Calculated properties

Task: estimate the HSE result for the point defect Rh_i in β-silicon nitride (P63/m) (N↑ − N↓ equivalent to 1 μB at q = 0 and 0 μB at q = -1) (remark: such values missed their lab check).
Answer: relaxation energy (charge 0, from the geometry of charge -1) 1.05 eV, Huang Rhys factor (charge 0, from the geometry of charge -1) 48, effective phonon energy (charge 0, along the 0/-1 configuration coordinate) 18 meV, relaxation energy (charge -1, from the geometry of charge 0) 1.23 eV, Huang Rhys factor (charge -1, from the geometry of charge 0) 48 and effective phonon energy (charge -1, along the 0/-1 configuration coordinate) 22 meV

Q: What does HISS give for the point defect Pd_Hf in monoclinic hafnium oxide (N↑ − N↓ equivalent to 0 μB at q = -2 and 1 μB at q = -3) (remark: such values missed their lab check)?
A: The relaxation energy (charge -2, from the geometry of charge -3) is 1.49 eV, the Huang Rhys factor (charge -2, from the geometry of charge -3) is 30, the effective phonon energy (charge -2, along the -2/-3 configuration coordinate) is 46 meV, the relaxation energy (charge -3, from the geometry of charge -2) is 1.47 eV, the Huang Rhys factor (charge -3, from the geometry of charge -2) is 33 and the effective phonon energy (charge -3, along the -2/-3 configuration coordinate) is 40 meV.

Task: estimate the HSE result for Zr on Si's site in α-quartz SiO2 (P3221) (net spin 0 μB at charge 0 and 1 μB at charge -1) (remark: the same atoms are lower as another defect; such values missed their lab check).
Answer: relaxation energy (charge 0, from the geometry of charge -1) 1.62 eV, Huang Rhys factor (charge 0, from the geometry of charge -1) 59, effective phonon energy (charge 0, along the 0/-1 configuration coordinate) 23 meV, effective phonon energy (charge -1, along the 0/-1 configuration coordinate) 26 meV and emission width at 0 K (hole capture at charge -1) 0.61 eV

Q: What does HISS give for the point defect O_C in 4H-silicon carbide (P63mc) (at a hexagonal (h) C lattice site, total spin moment 0 μB in the +2 charge state and 1 μB in the +1 charge state) (remark: such values missed their lab check)?
A: The relaxation energy (charge +2, from the geometry of charge +1) is 0.85 eV, the Huang Rhys factor (charge +2, from the geometry of charge +1) is 20, the effective phonon energy (charge +2, along the +2/+1 configuration coordinate) is 39 meV, the relaxation energy (charge +1, from the geometry of charge +2) is 0.61 eV, the Huang Rhys factor (charge +1, from the geometry of charge +2) is 12 and the effective phonon energy (charge +1, along the +2/+1 configuration coordinate) is 44 meV.

Task: estimate the HSE result for interstitial Fe next to interstitial H in diamond cubic Si (Fd-3m) (net spin 2 μB at charge +1 and 3 μB at charge 0, in a metastable form at charge +1) (remark: such values missed their lab check).
Answer: relaxation energy (charge +1, from the geometry of charge 0) 0.09 eV, Huang Rhys factor (charge +1, from the geometry of charge 0) 4.3, effective phonon energy (charge +1, along the +1/0 configuration coordinate) 22 meV, relaxation energy (charge 0, from the geometry of charge +1) 0.10 eV, Huang Rhys factor (charge 0, from the geometry of charge +1) 4.4 and effective phonon energy (charge 0, along the +1/0 configuration coordinate) 22 meV

Q: What does HSE give for the point defect Si_N in wurtzite gallium nitride (N↑ − N↓ equivalent to 2 μB at q = +1 and 1 μB at q = 0) (remark: one charge is never the lowest (negative U); the same atoms are lower as another defect; such values missed their lab check)?
A: The relaxation energy (charge +1, from the geometry of charge 0) is 0.51 eV, the Huang Rhys factor (charge +1, from the geometry of charge 0) is 12, the effective phonon energy (charge +1, along the +1/0 configuration coordinate) is 35 meV, the relaxation energy (charge 0, from the geometry of charge +1) is 0.55 eV, the Huang Rhys factor (charge 0, from the geometry of charge +1) is 12 and the effective phonon energy (charge 0, along the +1/0 configuration coordinate) is 38 meV.